DFT results

Ti(NEt2)4 adsorbed on bare C54-TiSi2(001), coverage 0.64 per nm², intact
functional: r2SCAN+rVV10
remark: the thin slab distorts; the surface is metastable, as it has a lower form
shortest C_ads–Ti_surf bond distance: 2.75 Å
largest change in C–H bond distance upon adsorption: 0.024 Å
largest change in Ti–N bond distance upon adsorption: 0.019 Å
largest change in C–N bond distance upon adsorption: -0.013 Å